{"compound": "In4Al4As3Sb5", "space_group": "Pmm2", "method": "PET-OMat-S (machine-learned potential)", "remark": "without LO-TO splitting", "highest zone-center phonon frequency [cm⁻¹]": 319}
{"compound": "L12 Ni3Ge", "space_group": "Pm-3m", "system": "8 GPa", "method": "DFT (PBEsol)", "remark": "without LO-TO splitting", "highest zone-center phonon frequency [cm⁻¹]": 320}